Ba8Sn4S15 (Pca21): calculated and measured properties

### Band gap
| source | value | notes |
|---|---|---|
| r2SCAN+D3 | 2.37 eV | calculated |
| DFT (LDA) | 1.83 eV | calculated |
| revPBE+D3 | 1.98 eV | calculated |
| PBE0 | 3.66 eV | calculated |
| DFT-r2SCAN | 2.40 eV | calculated |
| DFT-HSE06 | 2.96 eV | calculated |
| r2SCAN+rVV10 | 2.34 eV | calculated |
| DFT-PBE | 2.03 eV | calculated |
| PBE0, on the r2SCAN+rVV10 structure | 3.53 eV | calculated |
| revPBE | 2.10 eV | calculated |
| r2SCAN0 | 3.88 eV | calculated |
| RPBE | 2.12 eV | calculated |
| r2SCAN+D4 | 2.39 eV | calculated |
| DFT-PBEsol | 1.91 eV | calculated |
| expt. | 2.31 eV | orthorhombic |